Simulation summary

1. bixbyite indium oxide, molybdenum on the indium site (Mo_In), charge +2, spin 1/2, on the In site with 6 O at a mean 2.19 Å, about C2 symmetry, nucleus: In with 6 O at 2.11 to 2.29 Å, 3.39 Å from the atom with the most spin, mean of 2 alike: HSE06 hybrid DFT (remark: the isotropic part lacks core polarization) isotropic ¹¹⁵In hyperfine coupling a 200 MHz, axial ¹¹⁵In hyperfine coupling b (A∥ = a + 2b) 5.17 MHz
2. an extra Mg atom in amorphous Ru80P20, relaxed from the largest voids, mean over sites: RPBE on r²SCAN geometries (remark: not checked against measurements; a learned potential made the glass) solution energy (against bulk Mg) 0.51 eV
3. tetragonal germanium dioxide, nitrogen–nitrogen defect pair (N_O–N_O), charge +1, spin 1/2, about C1 symmetry, nucleus: O with 3 Ge at 1.85 to 1.93 Å, 2.43 Å from the atom with the most spin: HSE06 hybrid DFT (remark: this charge is never the stable one) isotropic ¹⁷O hyperfine coupling a -9.51 MHz, axial ¹⁷O hyperfine coupling b (A∥ = a + 2b) -4.38 MHz, quadrupole coupling eQVzz/h of ¹⁷O 7.63 MHz, field-gradient asymmetry η 0.10, net spin on the atom (in its Voronoi cell) 0.022 electrons, net s spin on the atom (in its PAW sphere) 0.001 electrons
4. Si3N4 (amorphous, surface F: 4.3 nm⁻², surface NH: 4.3 nm⁻²), etch step (*N)2(*NH)SiF + HF(g) + H2O(g) → (*N)(*NH)SiF2 + *NH + H2O(g) (HF breaking the Si-N back bond (to *N), with H2O as the proton's relay), 1.16 nm² slab cell, reaction at the Si with starting bonds of 1.59 Å to F and 1.69, 1.80 and 1.84 Å to N, of which the 1.80 Å one is cleaved: transition-state theory on HSE06-D3(BJ)//r²SCAN+rVV10 (remark: r2SCAN+rVV10 missed its lab check on barriers; a lower path may exist; its edge-sharing tetrahedra may be unusually reactive; one patch of a glass that a learned potential made; one site of one small amorphous model; the surface is metastable, as it has a lower form) log10 of the rate constant of crossing the barrier in s⁻¹ (from the adsorbed state, 25 °C) -10.1, log10 of the rate constant of crossing the barrier in s⁻¹ (from the adsorbed state, 250 °C) -0.9, log10 of the rate constant of crossing the barrier in s⁻¹ (from the adsorbed state, 600 °C) 4.0
5. bare amorphous Al2O3, etch step CH3Cl(g) → CH3 (on 1 O) + Cl (on 1 Al), with the surface's O-Al and O-Al formed, and O-Al parted (CH3Cl breaking its C-Cl bond), 1.11 nm² cell: HSE06-D3(BJ)//r²SCAN+rVV10 (remark: not checked against measurements; one patch of a glass that a learned potential made) activation barrier (from the adsorbed state) 1.19 eV, transition-state energy (relative to the separated reactants) 0.36 eV, reverse barrier 1.99 eV
6. Rh(100) + 20.9 Cl/nm² (adsorbed on the bare surface), reaction 1/2 Cl2(g) → Cl(surface), simulation cell with a 1.15 nm² cross-section parallel to the surface: r²SCAN+rVV10 (remark: this method missed its lab check; a rebuilt layer, which a real surface needn't reach; its electronic state is in doubt; r2SCAN+rVV10's magnetism here may be an artefact) mean reaction energy (from zero up to this coverage) -1.40 eV, mean reaction energy (from 13.9 per nm² up to this coverage) -0.83 eV
7. SiH3SiH2 on F-precovered Ir(211) (12.8 F/nm²), 1.09 nm² of surface per periodic cell: RPBE//rev-vdW-DF2 (remark: the same calculation in rev-vdW-DF2 missed its lab check on clean surfaces; the layer rearranges into a higher form than its reference, and a lower one may exist; an adsorbate has partly split; an adsorbed state may be short-lived) formation energy (against SiH4(g) and H2(g)) 0.27 eV
8. F_O in amorphous In-Ga oxide (In:Ga = 1:1), where the host O had one 1.83 Å bond to Ga and two bonds to In of 2.09 and 2.10 Å: HSE06 hybrid DFT (remark: a learned potential made the glass; not checked against measurements; one site in one model; includes a lasting rearrangement of the glass) Fermi level, counted upwards from the conduction band minimum, at which the ion takes two electrons and parts into a neutral O vacancy and a distant ion (charge +1) 0.91 eV
9. a-In–Ga–Zn–O with cation ratio In:Ga:Zn = 3:2:1, In atom (bonded to 6 O at 2.08 to 2.31 Å), no defects, quench #5: r2SCAN meta-GGA (remark: such values missed their lab check, which had only other elements; a learned potential made the glass) quadrupole coupling C_Q of ¹¹⁵In 232 MHz, field-gradient asymmetry η 0.48
10. reaction Cu(CH3)* → Cu* + CH3* on Al/Cu-terminated η2-CuAl(001) (axes b < c < a): rev-vdW-DF2 Cu-C distance in the transition state (breaking bond) 3.36 Å, magnitude of the transition state's imaginary frequency (rigid slab) 52 cm-1, net Bader charge on the adsorbate in the transition state -1.27 e, zero-point correction to the forward barrier -0.01 eV
11. ZnO(0001) (wurtzite, hydroxylated, 5.6 bridging OH/nm²), O atom (in CHO2; bonded to C, and to Zn of the surface; one of 2 alike) of the adsorbed product of the step OH* + HCOOH → O2CH* + H2O, areal coverage of 0.92 per square nanometer: r²SCAN ΔSCF on r²SCAN+rVV10 geometries (remark: the slab has an unscreened polarization field; the slab's own field lowers the top's lines by roughly 0.2 eV against the substrate's; the product may have lower forms) core-level O 1s binding energy (from the vacuum level of the adsorbate-free surface, calibrated to one measured line) 535.61 eV, core-level O 1s binding-energy shift (relative to the substrate's own line) 2.33 eV, initial-state part of the O 1s shift (relative to the substrate's own line) 1.04 eV
12. CH3CH2CHC adsorbate on a Mo/Si-terminated (110) slab of tetragonal MoSi2: rev-vdW-DF2 shortest bond from adsorbate C to surface Si 1.88 Å, shortest bond from adsorbate C to surface Mo 2.29 Å, longest C-C bond length within the adsorbate 1.53 Å
13. reaction NiCp(NO)* → Ni(Cp)* + NO* on Si-terminated NiSi2(111) precovered with 7.8 H per nm², 1.15 nm² of surface per periodic cell: harmonic transition-state theory on r²SCAN+rVV10//rev-vdW-DF2 (remark: the same calculation in rev-vdW-DF2 missed its lab check on clean surfaces' barriers; the layer rearranges into a higher form than its reference, and a lower one may exist; may be too fast, as any rise to the separated fragments isn't counted) log10 of the forward rate constant in s⁻¹ (200 °C) 6.2, log10 of the forward rate constant in s⁻¹ (300 °C) 7.3, log10 of the forward rate constant in s⁻¹ (400 °C) 8.1, log10 of the reaction probability per collision from the gas (300 °C, if the layer doesn't block it) -4.5
14. hexagonal La2O3 (P-3m1), Zr on La's site, charge 0, spin 1/2, about Cs symmetry, nucleus: La with 7 O at 2.37 to 2.95 Å, 3.57 Å from the atom with the most spin, mean of 2 alike: HSE06 hybrid DFT (remark: hardly checked against measurements for such a metal; this charge is never the stable one; the isotropic part lacks core polarization) isotropic ¹³⁹La hyperfine coupling a -9.47 MHz, axial ¹³⁹La hyperfine coupling b (A∥ = a + 2b) 4.63 MHz
15. HfO2 (hafnium oxide) (Pca2_1, No. 29), nitrogen–tantalum defect pair (N_O–Ta_Hf), charge +1, spin 1/2, on the O site with 3 Hf at a mean 2.10 Å, about C1 symmetry, nucleus: Hf with 6 O at 2.03 to 2.24 Å and 1 N at 2.25 Å, 2.25 Å from the atom with the most spin: HSE06 hybrid DFT (remark: hardly checked against measurements for such a metal; the electron may be partly the host's own; the isotropic part lacks core polarization) principal ¹⁷⁷Hf hyperfine value (smallest in size) -13.9 MHz, principal ¹⁷⁷Hf hyperfine value (middle in size) -14.5 MHz, principal ¹⁷⁷Hf hyperfine value (largest in size) -15.9 MHz
16. Si0.5Ge0.5(100)-2×1 with 1 ML of H (one on every dimer atom), surface Si atom (bonded to 3 Ge, and to Ti of the adsorbate; level with the adsorbate-free surface's top heavy atom) beside the adsorbed product of the step Si-H* + TiCl4 → Si-TiCl3* + HCl, areal coverage of 0.82 per square nanometer: HSE06 ΔSCF on r²SCAN+rVV10 geometries (remark: its lab check passed, but had no case like this; one random arrangement of the alloy; the product may have lower forms) core-level Si 2p3/2 binding energy (from the vacuum level of the adsorbate-free surface, calibrated to one measured line) 103.87 eV, core-level Si 2p3/2 binding-energy shift (relative to the substrate's own line) -0.13 eV
17. a-In-Zn-O (cation ratio In:Zn = 5:1), Zn atom (bonded to 4 O; to 5 O without the defect; 3.13 Å from the defect) at an O vacancy (charge 0; the missing O was bonded to 4 In; nearest metals In at 1.9 Å, In at 2.3 Å, In at 2.5 Å, In at 2.7 Å and Zn at 3.1 Å): r2SCAN meta-GGA (remark: such values missed their lab check; a learned potential made the glass; it may ionize in a larger cell) quadrupole coupling C_Q of ⁶⁷Zn 45.2 MHz, field-gradient asymmetry η 0.48
18. single Hf adatom at a close-packed step on vicinal W(110): transition-state theory on PBEsol with r²SCAN+rVV10's prefactor (remark: the same calculation in r2SCAN+rVV10 missed its lab check on barriers; the prefactor is assumed, and may be tenfold off) rate per path of descending the step by exchange (25 °C) 5e-16 s⁻¹, rate per path of descending the step by exchange (100 °C) 1.6e-10 s⁻¹, rate per path of descending the step by exchange (250 °C) 0.00032 s⁻¹, rate per path of descending the step by exchange (400 °C) 0.96 s⁻¹
19. amorphous In-Zn oxide (In:Zn = 2:1), O atom (bonded to 4 In; 2.78 Å from the defect) at an O vacancy (charge +2; the missing O was bonded to 2 In and 2 Zn; nearest metals Zn at 2.1 Å, In at 2.4 Å, Zn at 2.5 Å, In at 2.7 Å and In at 3.2 Å): r2SCAN meta-GGA (remark: not checked against measurements; a learned potential made the glass; without the cell's charged background, about 0.2 eV higher per unit of positive charge; with the core hole its sign may differ) initial-state O 1s binding-energy shift (relative to its element's mean in the defect-free film) 0.39 eV, initial-state O 1s binding-energy shift (relative to the same atom without the defect) 0.15 eV
20. α-cristobalite SiO2(101) slab bearing 4.9 single silanols (≡Si-OH) per square nanometer of surface, band of the torsion of OH bonded to Si (mixed with the bend of OH bonded to Al; one mode per cell) at the reacting site before the step Al-O-H* + Hf(NMe2)4 → Al-O-Hf(NMe2)3* + HNMe2 (earlier: AlMe3 monomer binds at O-H and loses Me as CH4, then H2O replaces the grafted group's Me with OH, releasing CH4 (twice)), cell covering 1.6 square nanometres: rev-vdW-DF2 (remark: such values missed their lab check in r2SCAN+rVV10) harmonic wavenumber 906 cm-1
21. AbbA–BccB–CbbC–BaaB-stacked 4L GaSe, stacking listed bottom to top, anions in uppercase: r²SCAN+rVV10 (remark: not checked against measurements) share of the conduction band minimum on layer 1 from the bottom 21 %, share of the conduction band minimum on layer 2 from the bottom 32 %, share of the conduction band minimum on layer 3 from the bottom 30 %, share of the conduction band minimum on layer 4 from the bottom 17 %
22. interstitial Ir in amorphous ZrO2, total charge +3, E_F halfway between the band edges, sample mean over cells with the metal at each cell's lowest-energy site: HSE06 on r²SCAN geometries (remark: not checked against measurements; a learned potential made the glass) solution energy (against a free Ir atom) -4.78 eV
23. the gas-phase oxidative addition Rh(acac) + HF → RhH(acac)F, acac: acetylacetonate: ωB97X-D3(BJ) (remark: a ground state's spin is unsure) Hirshfeld charge on the Rh in the first reactant 0.36 e
24. SiC (silicon carbide) (P6_3mc, No. 186), O substituting for Si at the (0001) single Shockley-type stacking fault, (3,1) in Zhdanov notation,, 4H polytype, Zhdanov notation read towards the Si face, charge state 0: r²SCAN (VASP) relaxation volume (far from the fault) -0.1 Å³